| Formula | Symmetry | System | Theory | Result |
|---|---|---|---|---|
| La2BiInO7 | P4122 | - | DFT-r2SCAN | energy of formation -2.5 eV/atom |
| monoclinic LiPt4Cu7 | P2/m | - | DFT-r2SCAN | energy of formation -0.2 eV/atom |
| Cu9Mg2GaSn4Te16 | P2 | interstitial H | r2SCAN+rVV10 | binding energy of one added H atom -0.81 eV; volume that one added H atom takes up 14.3 Å³; change of the cell's net moment with one H atom added 0.00 μB |
| rhombohedral Cs2Sn2O3 | R-3m | - | DFT-HSE06 | energy of formation -1.4 eV/atom |
| Bi2Se | P-3m1 | - | r2SCAN+rVV10 | shear modulus 19 GPa; Young's modulus 50 GPa |
| trigonal Nb4Al4Si7C14 | P3m1 | - | DFT-r2SCAN | density 4.44 g/cm³; energy above competing phases 58 meV/atom; cohesive energy 6.50 eV/atom; states at Fermi level 0.05 per eV per atom |
| In5Zr8N11 | R-3m | - | DFT-PBEsol | calculated band gap 0.0 eV |
| tetragonal KZr3Te2 | P4/mmm | - | DFT-r2SCAN | density 5.93 g/cm³; cohesive energy 4.59 eV/atom; states at Fermi level 0.487 per eV per atom |
| triclinic AlVO4 | P-1 | - | DFT-r2SCAN | shear modulus 60 GPa; Young's modulus 155 GPa |
| cubic Ni20GaSn2B6 | Fm-3m | point defect N_i | DFT-r2SCAN | binding energy of one added N atom -1.66 eV; volume that one added N atom takes up 9.7 Å³; change of the cell's net moment with one N atom added 0.00 μB |
| full-Heusler Fe2NbAl | - | (331) surface, spin-restricted | DFT-r2SCAN | surface energy 3.3 J/m2 |
| monoclinic Bi4V2O11 | P21/c | - | DFT-HSE06 | calculated least direct gap 3.57 eV |
| rhombohedral Ba3Ta2O8 | R-3m | - | DFT-r2SCAN | volume 17 Å³/atom |
| triclinic Sc5AsS6 | P1 | - | DFT-HSE06 | calculated band gap 1.3 eV |
| NaAgBeGeO4 | Pc | - | DFT-HSE06 | calculated least direct gap 3.69 eV; calculated band gap with spin-orbit coupling 3.14 eV; density 4.88 g/cm³; energy above competing phases 37 meV/atom |
| orthorhombic CsGaTiO4 | Pna21 | - | DFT-HSE06 | calculated least direct gap 5.96 eV; density 3.89 g/cm³ |
| monoclinic TaW2ReS8 | Cm | - | vdW-DF3-opt2 | density 7.62 g/cm³; energy above competing phases -14 meV/atom |
| In2VO4(AsO4) | Amm2 | - | B3LYP | energy of formation -1.9 eV/atom |
| orthorhombic Y2OsPtAl2 | Pmc21 | (011) surface | RPBE | adsorption energy of whole N2 in RPBE -0.89 eV |
| tetragonal RuTa2O6 | P42/mnm | (001) surface | DFT-r2SCAN | surface energy 1.7 J/m2 |
| WSi2N4 | R3m | C on N's site | the study of a defect (r2SCAN+rVV10, against HSE06's band edges) | defect's formation energy in mid-gap, under the growth that favours it 1.29 eV |
| tetragonal LiIn2AsSe2 | I-4m2 | - | DFT-HSE06 | calculated least direct gap 1.46 eV |
| rhombohedral SrNi2V2O8 | R-3 | - | r2SCAN+U | shear modulus 45 GPa; Young's modulus 115 GPa |
| monoclinic ZnGaBr3 | P21/c | - | DFT-r2SCAN | bulk modulus 8 GPa |